Simulation summary

La2PtSe (P63/mmc), (11-20) surface, 10.3 Å film
functional: r²SCAN
DOS within ~0.2 eV of E_F: 0.698 states/eV per atom

BaAgSi (No. 198)
functional: PET-MAD-S 1.6 (machine-learned potential)
remark: without LO-TO splitting
highest-frequency Γ mode without LO–TO splitting: 280 cm-1